{"formula": "ThMn2Ge2", "sg": "I4/mmm", "case": "(100) surface, 8.0 Å film", "xc": "DFT (PBEsol)", "density of states within about 0.2 eV of the Fermi level [states/eV per atom]": 0.756, "spin polarisation near the Fermi level [%]": -14.16, "largest spin moment on one atom [μB]": 2.480}
{"formula": "TiW₄", "sg": "#12", "case": "(100) slab, 12.8-Å-thick slab", "xc": "DFT (PBEsol)", "density of states within about 0.2 eV of the Fermi level [states/eV per atom]": 0.686}
{"formula": "ordered Ta₀.₅Nb₀.₅Ru", "sg": "#123", "case": "(110) slab, 4.3-Å-thick slab", "xc": "DFT (PBE)", "density of states within about 0.2 eV of the Fermi level [states/eV per atom]": 1.138}
{"formula": "FeSn₂", "sg": "#140", "case": "(101) slab, 10.2-Å-thick slab", "xc": "DFT (PBEsol)", "remark": "not the ground state", "density of states within about 0.2 eV of the Fermi level [states/eV per atom]": 0.716, "spin polarisation near the Fermi level [%]": -37.13, "largest spin moment on one atom [μB]": 2.052}
{"formula": "ZrNb₂CN₂", "sg": "#71", "xc": "DFT (PBEsol)", "density of states within about 0.2 eV of the Fermi level [states/eV per atom]": 0.396, "shear modulus (Hill average) [GPa]": 153.8, "Young's modulus (Hill average) [GPa]": 392.2, "Poisson's ratio (Hill average)": 0.275, "longitudinal speed of sound in a polycrystal [km/s]": 7.937, "transverse speed of sound in a polycrystal [km/s]": 4.419}
{"formula": "ordered Co₂Hf₀.₅Zr₀.₅Si₂", "sg": "#12", "xc": "DFT (PBE)", "density of states within about 0.2 eV of the Fermi level [states/eV per atom]": 0.532}
{"formula": "Al₂CS", "sg": "#160", "xc": "r2SCAN meta-GGA", "density of states within about 0.2 eV of the Fermi level [states/eV per atom]": 0.087}
{"formula": "MnRh", "sg": "Pm-3m", "case": "(110) surface, 4.2 Å film", "xc": "DFT-LDA", "density of states within about 0.2 eV of the Fermi level [states/eV per atom]": 1.374, "spin polarisation near the Fermi level [%]": 48.67, "largest spin moment on one atom [μB]": 3.308}
{"formula": "GdO", "sg": "F-43m", "xc": "r2SCAN meta-GGA", "remark": "not the ground state; doubtful", "density of states within about 0.2 eV of the Fermi level [states/eV per atom]": 0.251, "spin polarisation near the Fermi level [%]": 63.89}
{"formula": "Ni₂CuZn₃", "sg": "#123", "case": "(110) slab, 7.6-Å-thick slab", "xc": "DFT (PBEsol)", "remark": "doubtful", "density of states within about 0.2 eV of the Fermi level [states/eV per atom]": 0.375}
{"formula": "Hg₃In", "sg": "#59", "xc": "DFT (PBE)", "remark": "doubtful", "density of states within about 0.2 eV of the Fermi level [states/eV per atom]": 0.371}
{"formula": "RuWN₂", "sg": "#156", "xc": "DFT-LDA", "density of states within about 0.2 eV of the Fermi level [states/eV per atom]": 0.550, "mean Fermi velocity [10⁵ m/s]": 3.823}